Simulation summary

- 8H-SiC in P63mc, (11-20) surface, ending in SiC over SiC, from the bulk band edges: HSE06 CBM depth below vacuum 3.86 eV; vs lab value: SiC (α (hexagonal), P63mc): electron affinity = 3.3 eV
- Sr2V0.375Sn0.625O4 in I4/mmm, random alloy: r2SCAN+U volume 14.3 Å³/atom
- Ga2 Mg1 N4 Si1 in I4̄2m, (101) slab, half a layer of Mg termination above N: r2SCAN filled surface-state level above Ev 0.82 eV, surface LUMO depth below the bulk conduction band minimum 0.89 eV, isotropic surface stress f (tensile positive) 1.2 N/m
- diamond cubic Si, substitutional cadmium: r2SCAN with HSE06 band edges (remark: further charges may be stable) no. of unpaired e⁻ (charge -1) 1, no. of unpaired e⁻ (charge -2) 0.00
- Bi2 In4 S9 in P3̄c1, sulfur-on-indium antisite, site 4d at 1/3 2/3 0.02, in the growth that favours it most: r2SCAN with HSE06 band edges (remark: further charges may be stable) ΔEf(q = +1) with the Fermi energy at the VBM 0.87 eV, ΔEf(q = 0) with the Fermi energy at the VBM 1.74 eV, ΔEf(q = -1) with the Fermi energy at the VBM 2.49 eV
- Ti0.5V0.5Au4 in I4/m, random alloy: r2SCAN enthalpy of mixing -0.6 meV atom⁻¹, interaction parameter Ω -0.012 eV per shared site, crystallographic density Dx 16.38 g/cc, relative volume deviation from Vegard's law -0.2 %
- In1 Li1 Se2 in Pna2₁, indium self-interstitial: r2SCAN+rVV10 with HSE06 band edges no. of unpaired e⁻ (charge +3) 0.00, no. of unpaired e⁻ (charge +2) 1, no. of unpaired e⁻ (charge +1) 0.00, no. of unpaired e⁻ (charge -1) 0.00
- Ag1 As1 O4 Sr1 in Cmcm, molybdenum replacing arsenic: r2SCAN with HSE06 band edges (remark: further charges may be stable) emission FWHM at 300 K for hole capture in charge state 0 0.62 eV